Simulation summary

| Compound | Space group | System | Functional | Result |
|---|---|---|---|---|
| CuGe₂O₅ | P1, No. 1 | - | DFT-r2SCAN | formation energy per atom -1.53 eV per atom |
| SnTa | Imm2, No. 44 | - | DFT-r2SCAN | formation energy per atom 0.09 eV per atom |
| Fe₃ScSi₂ | P6/mmm, No. 191 | - | DFT-r2SCAN | density ρ 5.54 g/cm^3; formation energy with respect to competing phases 6 meV per atom; cohesive energy Ec 5.03 eV per atom; density of states at the Fermi energy 0.17 per eV per atom |
| Ge₅Pt₄ | Pmn2₁, No. 31 | - | PET-MAD, harmonic, on a structure that the potential relaxed and DFT didn't | minimum optical mode frequency at Γ from a machine-learning force field (MLFF, imaginary modes negative) 27 1/cm; highest Γ-point phonon frequency without LO-TO splitting (machine-learning potential) 241 1/cm; minimum phonon frequency over cell-doubling q-points with a machine-learned interatomic potential (negative values denote imaginary frequencies) 14 1/cm; largest imaginary phonon frequency from a machine-learning potential (given as negative, 0 if none) 0 1/cm; upper limit of the phonon spectrum predicted by an ML potential 241 1/cm; first moment of the normalised phonon DOS from a machine-learned potential 138 1/cm |
| MgTeO₃ (magnesium tellurite) | P3̄1c, No. 163 | - | r2SCAN+rVV10 | magnetic moment 0.00 μB per atom |
| GaNi(1 0 0) surface | P2₁3, No. 198 | non-spin-polarized | DFT-PBEsol | vacuum work function 4.51 eV |
| BeLu₂O₄ | I4/mmm, No. 139 | - | DFT-r2SCAN | calculated energy band gap 2.49 eV |
| CoH₃Ti | Cmcm, No. 63 | - | DFT-r2SCAN | volume per atom 6.8 Å3/atom |
| CoFe₃In₃O₁₂Sn | R3, No. 146 | - | r2SCAN+U | elastic shear modulus 76 GPa; elastic modulus (E) 202 GPa |
| MoRu₃ | P6₃/mmc, No. 194 | - | DFT-r2SCAN | magnetic moment 0.00 μB per atom |
| Fe₂HKO₁₂Ti₄ | C2/m, No. 12 | - | r2SCAN+U | magnetic moment 0.00 μB per atom |
| Ag₂O₃ (silver(III) oxide) | Fdd2, No. 43 | non-spin-polarized | DFT-r2SCAN | calculated Eg^dir 0.89 eV |
| Ag₄Cu₅O₁₀ | P1̄, No. 2 | double counting: fixed, bands: r2scan, kelvin: 600 | r2SCAN+DMFT at 600 K with a fixed double counting | proportion of states on the magnetic ions at the poorer edge of the DMFT band gap, defined as 0 if the gap is absent or set by a broad band 0.00 % |
| B₄Ga₂Mo₃ | Pmmm, No. 47 | - | DFT-r2SCAN | magnetic moment 0.00 μB per atom |
| Al₂O₅Ta | P2₁/c, No. 14 | non-spin-polarized | DFT-r2SCAN | volume per atom 10.0 Å3/atom |
| As₂Bi₄S₃ | P4/mmm, No. 123 | - | r2SCAN+rVV10 | formation energy per atom 0.06 eV per atom |
| BaSrRuNbO6 | P63/mmc | (10-10) surface | DFT-r2SCAN | surface energy per unit area 1.39 J/m² |
| Y2Zn2O5 | Pna21 | - | DFT-r2SCAN | volume per atom 13.2 Å3/atom |
| IrNiO₄ | Cmmm, No. 65 | - | r2SCAN+U | calculated energy band gap 0.00 eV |
| CaLiSSb | P4/nmm, No. 129 | - | DFT-r2SCAN | calculated energy band gap 0.00 eV |
| Mg₂O₅Y₂ | P3̄m1, No. 164 | - | DFT-r2SCAN | volume per atom 12.6 Å3/atom |
| BeIr₂MgYZn | Cm, No. 8 | - | DFT-r2SCAN | density ρ 10.02 g/cm^3; formation energy with respect to competing phases 66 meV per atom; cohesive energy Ec 4.80 eV per atom; density of states at the Fermi energy 0.46 per eV per atom |
| Fe₂GeMn | P4/mmm, No. 123 | - | DFT-r2SCAN | bulk modulus 168 GPa |
| Fe₂IrO₆Sc | P3̄m1, No. 164 | - | DFT-r2SCAN | bulk modulus 204 GPa |